First-principles data

Crystal & Symmetry & Functional & K$_0$ [GPa] \\
\hline
Sb$_3$AsTe$_6$ & Cm, No. 8 & r2SCAN+rVV10 & 30 \\
BaCu$_3$Al$_2$ & Cmcm, No. 63 & DFT (r2SCAN) & 69 \\
Ba$_3$Sn$_2$ & P4$_3$2$_1$2, No. 96 & DFT (r2SCAN) & 28 \\
Hf$_{14}$ZrNbO$_{32}$ & P1, No. 1 & DFT (r2SCAN) & 212 \\
La3SnO & Pm-3m & r2SCAN+rVV10 & 78 \\
Sc$_3$PN & Cmcm, No. 63 & r2SCAN+rVV10 & 130 \\
Pd$_6$ZnBi & P4/mmm, No. 123 & DFT (r2SCAN) & 156 \\
Mn$_6$Au(P$_3$O$_{10}$)(P$_2$O$_7$)$_2$ & P2$_1$/m, No. 11 & r2SCAN+U & 98 \\